Compound, Symmetry, Functional, Result
Fe7Co, C2/m, r2SCAN, volume per atom 11.6 Å³ per atom
ordered Ba1.5Sr1.5Au2, "Amm2, orthorhombic", r2SCAN, incompressibility 29 GPa
TlInPo2, I4/mcm, r2SCAN+rVV10, valence-band separation E_v1 − E_v2 0.37 eV
Sr2Cu(SeO3)2Cl2, "P21/c, monoclinic", r2SCAN+U, formation energy -1.84 eV per atom
Ni4IrPd3, "I4/mmm, tetragonal", r2SCAN, reflectivity for light of wavelength 450 nm 65 %; reflectivity for light of wavelength 550 nm 70 %; reflectivity for light of wavelength 633 nm 73 %; reflectivity for light of wavelength 650 nm 73 %
Mg2Bi, I4/mmm, r2SCAN, Bi 6s projected DOS at the Fermi level (states/eV per Bi atom) 0.014; Bi 6p projected DOS at the Fermi level (states/eV per Bi atom) 0.25
CaMnIn4Se8, "R3m, rhombohedral", r2SCAN+rVV10, density of electronic states at ε_F 0.041 per eV per atom
Y6AsP2Te3, C2/m, r2SCAN+rVV10, CIE 1976 lightness 58; a* coordinate in CIELAB color space 0.00; CIELAB yellow-blue coordinate b* -4; CIELAB chroma C* 4
Ni8Rh, "I4/mmm, tetragonal", r2SCAN, μ_0M_s 0.85 T; electron spin polarisation at ε_F -72 %
Cs2K2TeO5, "P42/mnm, tetragonal", r2SCAN, valence-band separation E_v1 − E_v2 0.00 eV
C16H14N2O5, P-1, HSE06, calculated minimum direct band gap 1.71 eV; calculated band-gap energy (incl. SOC) 1.67 eV
Yb2Co(SO4)2(TeO3)2, "P-1, triclinic", r2SCAN+U, energy above the ground-state hull 0.0 meV/atom; ρ 5.27 g/cc; energy of formation including the spin-orbit interaction -2.027 eV per atom